Calculated properties

formula & space group & system & theory & remark & result \\
\hline
MnAgAl2 & P4/mmm & (110) surface, 7.9 Å film & HSE06 & doubtful: it includes the strain energy of another functional's geometry & surface energy γ 1.2 J/m² \\
Ti6ZnBi & Pm-3 & Pb substituting for Bi, 1 in 4 & r²SCAN & - & energy of substitution 0.1 eV \\
RbIO$_3$ & Pmn2$_1$, no. 31 & phosphorus atom occupying an oxygen lattice site (PO) (2-fold site), 1/24 substitution & PBEsol+D3 & doubtful: it includes the strain energy of another functional's geometry & energy of substitution 4.8 eV \\
Nb$_3$Si$_2$ & P4/mbm, no. 127 & - & r²SCAN & - & electronic DOS in a window of about ±0.4 eV centered on the Fermi energy 0.543 states/eV per atom \\
Ga$_5$P$_3$As$_2$ & Imm2, no. 44 & - & MACE-MPA-0+D3(BJ) (machine-learned potential) & - & cell volume per atom 21 Å³ per atom \\
Sc$_4$Pt$_2$PdCu & R$\bar{3}$m, no. 166 & silver atom occupying a platinum lattice site (AgPt), 1/8 substitution & HSE06 & - & energy of substitution 2.4 eV \\
perovskite SrHfS3 & Pnma & (100) surface, 14.1 Å film & r²SCAN+D3(BJ)+SOC & - & ionization energy 6.3 eV \\
Mo$_2$SSe$_3$ & Pmc2$_1$, no. 26 & 2D slab, 1-layer-thick film & optB86b-vdW & - & calculated E$_{gap}$ 1.6 eV \\